First-principles data

Task: estimate the PBE0-D3(BJ) result for the gas-phase reaction AlH2(EtCp) → AlH2(cyclo[C(CH2)CHCHCHCH]) + CH3 (remark: not checked against measurements).
Answer: molar reaction enthalpy at 298 K 311.4 kJ mol⁻¹ and reaction entropy change, ΔS_r, at 298 K and 1 bar 160 J/(mol K)

Q: What does rev-vdW-DF2 give for the band of the C-H stretch of CH bonded to three Si (12 modes per cell) on 4H-SiC(000-1) with 1 ML of H atop the surface C atoms (in-plane cell area of 1.0 nm²)?
A: The bond length averaged over the stretching bonds is 1.112 Å.

Q: What does B2GP-PLYP-D3(BJ)//ωB97X-D3(BJ) give for gaseous TeMe(vinyl) (name: methyl(vinyl)tellurium) (remark: not checked against measurements; the ion is at best metastable)?
A: The adiabatic electron affinity (anion is a weakly bound complex of fragments) is -0.18 eV and the VDE of the anion (dissociated into weakly bound fragments) is 1.99 eV.

Task: estimate the scalar-relativistic r2SCAN result for an isolated Ne⁰–Re⁰ atom pair (lowest state found, impact parameter b = 0, vs. E_cm) (remark: not checked against measurements).
Answer: turning-point distance for a collision energy of 300 eV 0.721 Å, turning-point distance for a collision energy of 1000 eV 0.515 Å and turning-point distance for a collision energy of 3000 eV 0.3523 Å

Task: estimate the B2GP-PLYP-D3(BJ)//ωB97X-D3(BJ) result for the gas-phase electron-impact dissociative ionization e + CrCl4 → CrCl3⁺ + Cl + 2e (remark: not checked against measurements; spin-contaminated).
Answer: 0 K thermochemical limit for the reaction 12.65 eV

Q: What does CCSD(T)//ωB97X-D3(BJ) give for the gas-phase dissociative electron attachment e⁻ + CCl3O → COCl2⁻ + Cl (parent molecule: trichloromethoxy radical) (remark: not checked against measurements)?
A: The 0 K thermochemical limit for the reaction is -1.93 eV.

Q: What does r2SCAN+rVV10//rev-vdW-DF2 give for the reaction Al(N(CH3)3)* → Al* + N(CH3)3* on Al-terminated Al3Ti(110) (remark: this method puts whole depositions too far uphill)?
A: The reaction energy relative to isolated adsorbed species, without coadsorbate interactions is -0.02 eV.

Q: What does r2SCAN molecular dynamics give for a recoiling O atom in SiO2 (α-quartz structure, bonded to 2 Si, 180-atom cell at 0 K, kicked along [1 -0.75 -0.25 0.2], 66° from pointing at a bonded neighbour, on a line that passes 1.4 Å from the O atom 3.0 Å ahead)?
A: The greatest distance of the primary recoil atom from its original site for an initial kinetic energy of 11.9 eV is 1.94 Å and the greatest distance of the primary recoil atom from its original site for an initial kinetic energy of 14.3 eV is 2.26 Å.

Task: estimate the r²SCAN result for N on Si's site next to Se on Si's site in diamond cubic Si (Fd-3m) (charge +1, C3v symmetry, local vibrational mode: the only one, 2-fold degenerate).
Answer: mode kinetic energy fraction on the defect N 0.79, greater of the fractional contributions to the mode kinetic energy from the 2 Si neighbours 1.83 Å away from the N of the defect 0.07, squared amplitude of the normalised mass-weighted eigenvector on a Si atom 1.83 Å from the defect N, smaller of 2 such values 0.07 and fractional contribution to the mode kinetic energy from a Si neighbour 1.84 Å away from the N of the defect 0.07

Q: What does PBEsol on HSE06 geometries give for a nearest-neighbor V_Ga–Ge_Ga pair in wurtzite GaN (charge -1, spin 1/2, about Cs symmetry, nucleus: N with 3 Ga at 1.85 to 1.86 Å, 3.49 Å from the atom with the most spin, mean of 2 alike)?
A: The ¹⁴N Fermi contact hyperfine constant is 5.88 MHz, the ¹⁴N dipolar HFCC A_dip (A∥ = A_iso + 2A_dip) is 4.76 MHz, the ¹⁴N NQCC is -1.63 MHz and the atomic spin population (Voronoi partitioning) is 0.104 electrons.

Task: estimate the scalar-relativistic r2SCAN result for an isolated Zr⁰–La⁰ atom pair (lowest electronic state identified).
Answer: energy of the HOMO with the atoms 0.35 Å apart -3.34 eV, energy of the HOMO with the atoms 0.4 Å apart -3.61 eV, energy of the HOMO with the atoms 0.45 Å apart -3.60 eV, energy of the HOMO with the atoms 0.5 Å apart -3.92 eV, energy of the HOMO with the atoms 0.6 Å apart -2.88 eV and energy of the HOMO with the atoms 0.7 Å apart -3.89 eV

Q: What does r2SCAN+rVV10//rev-vdW-DF2 give for splitting of chemisorbed SiH2Cl2 into adsorbed SiHCl2 and a hydrogen adatom on Si-terminated TaSi2(10-12) (remark: not checked against measurements)?
A: The reaction energy relative to isolated adsorbed species, without coadsorbate interactions is -0.46 eV.